DFT results

DFT (r2SCAN) gives KCdSbCl₆ (P312) an enthalpy of formation of -1.4 eV per atom.

hybrid DFT (HSE06) predicts that In₂GaAsBi₂ (Imm2) (remark: doubtful: it includes the strain energy of another functional's geometry) has an enthalpy of formation of -0.1 eV per atom.

DFT-PBEsol predicts that YFeAl₂ (Cmcm) has an enthalpy of formation of -0.4 eV per atom.

MS2 predicts that Ru₂Ni (P3̄m1) has an enthalpy of formation of 0.2 eV per atom.

DFT-PBEsol gives Sc₃In₂GaN₆ (P3m1) an enthalpy of formation of -0.9 eV per atom.

SevenNet-0 (machine-learned potential) gives AgGe2SiP4 (Fmm2) (remark: doubtful: it relaxed to a cell whose proportions differ from the given one's by over 8%) an enthalpy of formation of -0.1 eV per atom.

DFT (r2SCAN) predicts that Ga₄NP₂Bi (R3m) has an enthalpy of formation of -0.1 eV per atom.

DFT-PBEsol gives MoHf₂C₃ (P3m1) an enthalpy of formation of 0.0 eV per atom.